DFT results

[HSE06 on r²SCAN+rVV10 geometries] bilayer of GaSe-type In2SSe (Se-In-In-S from the bottom) on InSe in AbbA CbbC stacking, stacking order: bottom → top, anions: uppercase, in-plane lattices: strained to match (remark: not checked against measurements): calculated VBM–CBM gap = 1.92 eV
[r²SCAN] In-Ga-O in the amorphous phase (In:Ga at. ratio 1:2), O atom (bonded to 2 In and 2 Ga; 3.68 Å from the defect) at an O vacancy (charge +2; the missing O was bonded to 2 In and 1 Ga; nearest metals Ga at 2.1 Å, In at 2.4 Å, In at 2.7 Å, Ga at 3.0 Å and Ga at 3.4 Å) (remark: such values missed their lab check; a learned potential made the glass): ¹⁷O quadrupole coupling C_Q (eQV_zz/h) = 2.56 MHz, asymmetry parameter of the nuclear quadrupole interaction = 0.17
[HSE06+rVV10 on r²SCAN+rVV10 geometries] one Ag atom on free-standing graphene with a Stone-Wales defect (remark: the same calculation in r2SCAN+rVV10 missed its lab check; the atom heals the defect): energy at the penetration transition state, referenced to the free atom = 5.81 eV, saddle-point energy for permeation through the sheet, relative to an adatom on the pristine sheet = 5.99 eV
[r²SCAN] F on O's site in amorphous In-Ga oxide (In:Ga = 2:1), Fermi level at the conduction band minimum, against ½F2 and ½O2 (remark: a learned potential made the glass; not checked against measurements): std. dev. of formation energy over sites, q = +1 = 0.38 eV
[ωB97M-V//ωB97X-D3(BJ)] the gas-phase dissociative ionization e⁻ + AlMe(NMe2) → Al(NMe2)⁺ + CH3 + 2 e⁻ (remark: not checked against measurements): 0 K thermochemical threshold energy = 9.24 eV
[PBE0-D3(BJ)//ωB97X-D3(BJ)] the gas-phase dissociative electron attachment e⁻ + Zr(CH2SiMe3)Cl3 → ZrCl3⁻ + CH2SiMe3 (remark: not checked against measurements; a ground state's spin is unsure): 0 K thermochemical threshold energy = 1.85 eV
[ωB97M-V//PBE0-D3(BJ)] gaseous In(triaz), triaz: 1,3-diisopropyltriazenido: ground-state spin multiplicity, M = 2S + 1 = 1
[r²SCAN] InGaZnO₄ (P2/m), hafnium–oxygen complex (Hf_In–Oᵢ), cation-ordered structure, lowest-energy configuration for each charge state (remark: not checked against measurements): lowest of the three principal elastic dipole components, charge +1, Fermi level pinned to the VBM (positive = lattice dilation) = 4.5 eV, P2 (principal elastic dipole components ordered P1 ≤ P2 ≤ P3, positive = expansive), q = +1, EF = E_VBM = 7.2 eV, largest principal value of the elastic dipole tensor in charge state +1 with the Fermi level at the VBM (positive for lattice expansion) = 19.5 eV
[optB88-vdW//PBE0-D3(BJ)] gas-phase reaction WF3 → WF2 + F (remark: spin-orbit coupling is treated only roughly; a ground state's spin is unsure): ΔH_298K of reaction = 548.8 kJ mol⁻¹
[r²SCAN] wurtzite-type ZnO with beryllium substituted on 25% of the cation sites, (0001) film, εxx = εyy = -2%, single SQS cell (Zn₃₆Be₁₂O₄₈) (remark: not checked against measurements): static dielectric constant in the c-plane, strain-clamped = 8.12, εzz (static, z ∥ c) at constant strain = 9.85
[HSE06 on r²SCAN geometries] Ge:Ga (Fd-3m, [Ga] = 6.8×10²⁰ cm⁻³, 1.56% of Ge sites), neutral dopants on a regular lattice, r2SCAN cell of the dopant-free crystal, SOC off, L valley used for the CBM (remark: this method missed its lab check): rigid-band blue shift of the absorption edge of the undoped host at the same hole density = 0.598 eV, Drude effective mass for an equal density of holes in the rigid bands of the undoped host = 0.291 m0, unscreened plasma energy of the undoped host in the rigid-band approximation at the same hole concentration = 1.80 eV
[transition-state theory on r²SCAN+rVV10] bare W(110), reaction HfCl4 → HfCl4* (between the inhibitors) at a full inhibitor layer of (dimethylamino)trimethylsilane (bound by SiMe3(NMe2) → SiC5H14N* + ½ H2; 2.0 per nm²), 1.48 nm² cell, gas at 10 Pa (remark: not checked against measurements; from a constrained structure, not a true saddle; the inhibitors move aside, over an unknown barrier; the top may be a constrained point on the way into the layer; with estimated vibrations): log10 of the net turnover frequency in s⁻¹ at 150 °C, neglecting competing reactions = -0.1, log10 of the net turnover frequency in s⁻¹ at 250 °C, neglecting competing reactions = -0.2, log10 of the net turnover frequency in s⁻¹ at 350 °C, neglecting competing reactions = -0.3
[LC-ωPBE-D3(BJ)/SMD//B3LYP-D4] aqueous-phase reaction of two molecules of HF with the Si model cluster Si(SiH₃)(OH)₂-SiH₃ that breaks the Si–Si bond, 3 additional explicit water molecules, 1 M preassociated etchant, alternative associative pathway, not the lowest path found (remark: this method missed its lab check): Gibbs free energy of activation ΔG‡ at 25 °C for the greatest climb from the reactants or any previously reached minimum = 96.8 kJ mol⁻¹
[PBEsol + Boltzmann transport] SrAu₅ (P6/mmm) (remark: the same calculation in r2SCAN missed its lab check): electron mean free path λ along a at 295 K, from the ρλ product and the phonon-limited resistivity = 10.6 nm, electron mean free path in the c direction at 295 K, as the ρλ product over the electron-phonon resistivity = 12.9 nm, current-weighted average electronic mean free path in the a direction at 295 K = 12.0 nm, current-weighted average electronic mean free path in the c direction at 295 K = 13.4 nm
[rev-vdW-DF2] Ti(C₂H₄)Br₃ adsorbed on Al-terminated γ-TiAl(110): adsorbate C–C bond length = 1.53 Å
[HSE06-D3//r²SCAN+rVV10] Ru(EtCp)2 adsorbed on bare Cu2O(111), adsorbed as the whole molecule, 0.81 per square nanometre (remark: not checked against measurements; the surface is metastable, as it has a lower form): adsorption energy (negative if bound) = -1.89 eV
[r²SCAN + T-matrix and Boltzmann transport] bixbyite In₂O₃ (Ia3̄), tantalum atom occupying an indium lattice site, 1 × 10²⁰ cm⁻³ defects in the +2 charge state on C2 indium sites, excluding phonon scattering by free carriers (remark: this method missed its lab check on dopants that give free carriers): κL (300 K, defect mass perturbation only) = 12.8 W/m·K
[HSE06] monoclinic HfO₂ (P2₁/c), interstitial cobalt atom (remark: a lower state may be missing; this method missed its lab check on levels): ZPL energy for hole capture by the +1 charge state = 3.00 eV, Franck–Condon shift for hole capture at charge +1 = 1.27 eV, ⟨ħω⟩ (h⁺ capture, initial q = +1) = 63 meV, lower bound on the electron–phonon coupling strength (Huang–Rhys S) for hole capture at defect charge +1 = 20.2, classical energy barrier for hole capture by multiphonon emission at charge +1 = 0.59 eV, emission peak energy for radiative hole capture in charge state +1 = 1.73 eV
[transition-state theory on ωB97M-V//r²SCAN+rVV10] amorphous Si₃N₄ surface with 4.3 NH₂ nm⁻² and 4.3 NH nm⁻², reaction hexyne → C6H10* (in which the surface's Si-N bond parts; hexyne = 3-hexyne), 1.16 nm² supercell, gas pressure 10 Pa (remark: r2SCAN+rVV10 missed its lab check on sticking probabilities; its edge-sharing tetrahedra may be unusually reactive; one patch of a glass that a learned potential made; the adsorbed and transition states count from slightly different forms of the surface; the reference surface relaxed to a lower form; the slab has a lower form; the surface rearranged as it relaxed; with estimated vibrations): log10[k(250 °C)/s⁻¹] for the adsorbed precursor state reacting = -9.4
[r²SCAN] self-trapped-hole peroxide center with net charge +2 in amorphous Ga-Zn mixed oxide ([Ga]:[Zn] = 1:1), located within a few Å of an O atom contributing to the VBM, whose bonds to Zn were originally 1.90, 1.91 and 1.93 Å long (remark: a learned potential made the glass; not checked against measurements, and a related check on crystals missed; a single hole may be bound too weakly; one site in one model; the holes would rather be in the valence band): effective correlation energy U = 0.08 eV
[HSE06] oxygen vacancy in amorphous In–Ga–Zn–O (In:Ga:Zn = 1:3:6), 4-site average, 2 Ga + 1 Zn around O, EF = E_CBM, chemical potential from ½O₂ (remark: a learned potential made the glass; not checked against measurements; some of its traps are shallow in r2SCAN, and may ionise in a larger cell): formation energy in charge state 0 = 3.51 eV
[BEEF-vdW on rev-vdW-DF2 geometries] bare Mo(110) surface, ordered monolayer of the phosphonic acid C11H25O3P (R-PO(OH)2 → RPO3H* + ½ H2, R = undecyl), coverage 4.77 molecules nm⁻², 1 per surface cell (remark: not checked against measurements): SAM formation energy per molecule vs the unfunctionalized surface and gas-phase precursor (negative if exothermic) = -2.99 eV, substrate workfunction (WF) before SAM deposition = 4.79 eV
[r²SCAN+rVV10] a shorted capacitor of polar (Pca21) HfO2 (111) between N-ended WN(0001) electrodes, 6 cation planes thick, NiAs-type WN strained to fit the film, abrupt single-domain model, polarization counted from cubic fluorite (remark: not checked against measurements): mean out-of-plane polar cation–anion displacement δz in the bulk crystal = 0.17 Å
[ωB97X-D3(BJ)] gaseous CH2CHO⁺, singlet, rearranged, cation of: vinoxy radical: C-H distance (min.) = 1.086 Å, C–C interatomic distance = 1.430 Å, C-O distance (min.) = 1.233 Å